Computed values

HSE06 + one-dimensional multiphonon theory run on 4H-SiC, Mn on the Si site, hexagonal Si site, spin moment 4 μB in charge state -1 and 5 μB in charge state -2 (remark: such values missed their lab check badly, and real capture can be far faster) finished: direct NMP electron capture cross section, 300 K, charge state -1 = 2.6e-19 cm², direct NMP electron capture cross section, 150 K, charge state -1 = 5.5e-20 cm², direct NMP electron capture cross section, 450 K, charge state -1 = 7.5e-19 cm², electron capture coefficient C_n at 300 K by direct multiphonon capture, initial charge state -1 = 5.2e-12 cm³/s, activation energy of the electron capture cross-section near 300 K, charge state -1 = 0.06 eV
DD-r2SCAN + one-dimensional multiphonon theory with HSE06 coupling run on ZnGaInO4 in P2/m, Al on the Ga site adjacent to a vacant O site, ordered-cation model, O site with local environment Ga×1, In×3, mean 2.15 Å, N↑ − N↓ equivalent to 0 μB at q = +2 and 1 μB at q = +1 (remark: one charge is never the lowest (negative U); the pair isn't bound at some charges; from an extrapolated curve; near or past the s-wave limit, so it only shows fast capture; such values missed their lab check badly, and real capture can be far faster) finished: direct NMP electron capture cross section, 300 K, charge state +2 = 4.8e-12 cm²
r2SCAN + one-dimensional multiphonon theory with HSE06 coupling run on baddeleyite-type HfO2, Tc on the Hf site, overall spin moment 1 μB when the defect charge is -4, 0 μB when it is -5 (remark: one charge is never the lowest (negative U); an unsure charge correction; the repulsion is overstated; such values missed their lab check badly, and real capture can be far faster) finished: direct NMP electron capture cross section, 300 K, charge state -4 = 2.6e-22 cm²
r2SCAN + one-dimensional multiphonon theory with HSE06 coupling run on corundum (Al2O3), P on the O site, overall spin moment 0 μB when the defect charge is +3, 1 μB when it is +2, metastable arrangement when it is +3 (remark: it has rearranged away from the named sites; one charge is never the lowest (negative U); the repulsion is overstated; such values missed their lab check badly, and real capture can be far faster) finished: direct nonradiative multiphonon hole capture cross section at T = 300 K, initial charge state +2 = 1.6e-20 cm²
HISS + one-dimensional multiphonon theory with HSE06 coupling run on beta-Si3N4, Rh on the Si site, overall spin moment 1 μB when the defect charge is -2, 0 μB when it is -3, metastable arrangement when it is -2 (remark: one charge is never the lowest (negative U); the spin is unsure; a lower electronic state was found; the carrier changes its orbital on the way; one vibration describes it poorly; the repulsion is overstated; such values missed their lab check badly, and real capture can be far faster) finished: direct NMP electron capture cross section, 300 K, charge state -2 = 1.3e-18 cm²
r2SCAN + one-dimensional multiphonon theory with HSE06 coupling run on wurtzite GaN, interstitial W, overall spin moment 1 μB when the defect charge is +3, 2 μB when it is +2, metastable arrangement when it is +3 (remark: the carrier changes its orbital on the way; from an extrapolated curve; other routes probably dominate; depends on where the coupling is taken; such values missed their lab check badly, and real capture can be far faster) finished: direct NMP electron capture cross section, 300 K, charge state +3 = 1e-19 cm²
HISS + one-dimensional multiphonon theory with HSE06 coupling run on diamond cubic Si in Fd-3m, Zn on Si's site, net spin 1 μB at charge -1 and 0 μB at charge -2 (remark: this level is far from its measurements; from an extrapolated curve; other routes probably dominate; such values missed their lab check badly, and real capture can be far faster) finished: direct nonradiative multiphonon hole capture cross section at T = 300 K, initial charge state -2 = 4.2e-20 cm²
HISS + one-dimensional multiphonon theory with HSE06 coupling run on diamond-cubic Ge in Fd-3m, Sb on Ge's site next to a vacancy of Ge, net spin 1 μB at charge 0 and 2 μB at charge -1 (remark: the spin is unsure; the carrier changes its orbital on the way; from an extrapolated curve; other routes probably dominate; such values missed their lab check badly, and real capture can be far faster) finished: direct nonradiative multiphonon hole capture cross section at T = 300 K, initial charge state -1 = 1.8e-14 cm²
HISS + one-dimensional multiphonon theory with HSE06 coupling run on α-quartz SiO2, Zr on the Si site, overall spin moment 0 μB when the defect charge is 0, 1 μB when it is -1 (remark: the same atoms are lower as another defect; such values missed their lab check badly, and real capture can be far faster) finished: direct NMP electron capture cross section, 300 K, charge state 0 = 3.5e-16 cm²
HSE06 + one-dimensional multiphonon theory run on c-In2O3, vacant In site, In site, CN = 6 (O), d_avg = 2.19 Å, M = 2 μB (q = +1), 1 μB (q = 0) (remark: the same atoms are lower as another defect; the carrier changes its orbital on the way; other routes probably dominate; depends on where the coupling is taken; such values missed their lab check badly, and real capture can be far faster) finished: direct NMP electron capture cross section, 300 K, charge state +1 = 1e-15 cm², direct NMP electron capture cross section, 150 K, charge state +1 = 5.8e-16 cm², direct NMP electron capture cross section, 450 K, charge state +1 = 1.5e-15 cm², electron capture coefficient C_n at 300 K by direct multiphonon capture, initial charge state +1 = 2.6e-08 cm³/s, activation energy of the electron capture cross-section near 300 K, charge state +1 = 0.03 eV